DFT results

PuMgNaCl<sub>6</sub> in P-31c, no. 163; r2SCAN+rVV10 shifted to the HSE06 gap; n<sub>⊥c</sub> (λ = 589 nm): 1.70; refractive index n in the crystallographic c direction at λ = 589 nm: 1.66
ReSr<sub>2</sub>NaN<sub>4</sub> in P2<sub>1</sub>/m, no. 11; r2SCAN shifted to the HSE06 gap; index of refraction for b-polarized light (589 nm): 2.31; RI at 589 nm (close to the ab-plane normal): 2.37; refractive index n at 5° from [100] (λ = 589 nm): 2.42
Rb2BaPu2O7 in I4/mmm; r2SCAN shifted to the HSE06 gap; n<sub>⊥c</sub> (λ = 589 nm): 2.08; refractive index n in the crystallographic c direction at λ = 589 nm: 2.14
PuCl<sub>2</sub>F<sub>2</sub> in Cmmm, no. 65; r2SCAN+rVV10 shifted to the HSE06 gap; refractive index along the a axis at 589 nm: 1.78; index of refraction for b-polarized light (589 nm): 1.78; refractive index n in the crystallographic c direction at λ = 589 nm: 1.99
CuLaCsCl<sub>6</sub> in C2, no. 5; r2SCAN+rVV10 shifted to the HSE06 gap; refractive index at 589 nm at 39° to the c axis: 1.64; index of refraction for b-polarized light (589 nm): 1.75; refractive index n at 48° from [100] (λ = 589 nm): 1.77
DyPbKBr<sub>6</sub> in P-31c, no. 163; r2SCAN+rVV10 shifted to the HSE06 gap; n<sub>⊥c</sub> (λ = 589 nm): 1.96; refractive index n in the crystallographic c direction at λ = 589 nm: 1.90
C6H9N3O2 in P21; r2SCAN+rVV10 shifted to the HSE06 gap; index of refraction for b-polarized light (589 nm): 1.58; refractive index n at 20° from [100] (λ = 589 nm): 1.73; refractive index at 589 nm at 26° to the c axis: 1.78
KCu2H3 in Cmcm; r2SCAN shifted to the HSE06 gap; refractive index along the a axis at 589 nm: 2.28; index of refraction for b-polarized light (589 nm): 1.98; refractive index n in the crystallographic c direction at λ = 589 nm: 2.64
BiMoF6 in R-3; r2SCAN+U shifted to the HSE06 gap; n<sub>⊥c</sub> (λ = 589 nm): 1.71; refractive index n in the crystallographic c direction at λ = 589 nm: 1.74
U<sub>7</sub>K<sub>2</sub>O<sub>22</sub> in Pbam, no. 55; r2SCAN shifted to the HSE06 gap; refractive index along the a axis at 589 nm: 2.05; index of refraction for b-polarized light (589 nm): 2.10; refractive index n in the crystallographic c direction at λ = 589 nm: 2.06
LiNaSiAs<sub>2</sub> in C2/m, no. 12; r2SCAN shifted to the HSE06 gap; n(589 nm) for E ⊥ bc: 3.07; index of refraction for b-polarized light (589 nm): 3.12; refractive index n in the crystallographic c direction at λ = 589 nm: 3.31
BiTeCl in P6<sub>3</sub>mc, no. 186; r2SCAN shifted to the HSE06 gap with spin–orbit coupling; n<sub>⊥c</sub> (λ = 589 nm): 3.73; refractive index n in the crystallographic c direction at λ = 589 nm: 3.19
Sr<sub>2</sub>TlIO<sub>6</sub> in R3, no. 146; r2SCAN shifted to the HSE06 gap; n<sub>⊥c</sub> (λ = 589 nm): 2.00; refractive index n in the crystallographic c direction at λ = 589 nm: 1.97
Pb3O(OH)2I2 in C2/m; r2SCAN shifted to the HSE06 gap; refractive index n at 29° from [100] (λ = 589 nm): 2.16; index of refraction for b-polarized light (589 nm): 2.29; refractive index at 589 nm at 13° to the c axis: 2.47
H<sub>3</sub>O<sub>2</sub> in C2/c, no. 15; r2SCAN+rVV10 shifted to the HSE06 gap; index of refraction for b-polarized light (589 nm): 1.43; n (λ = 589 nm, E nearly ⊥ bc): 1.44; refractive index at 589 nm at 6° to the c axis: 1.51
TlLi<sub>4</sub>SbO<sub>6</sub> in C2, no. 5; r2SCAN shifted to the HSE06 gap; RI at 589 nm (close to the ab-plane normal): 1.91; refractive index n at 5° from [100] (λ = 589 nm): 1.97; index of refraction for b-polarized light (589 nm): 1.98